Simulation summary

Compound, System, Theory, "⟨d(Be–Sb)⟩ (defect Be, 3 neighbors, 64-site cell, 1 k-point) [Å]"
gallium(III) antimonide, "Be_Ga–V_Sb, Cs geometry, charge q = 0", PBEsol at r2SCAN's lattice, 2.416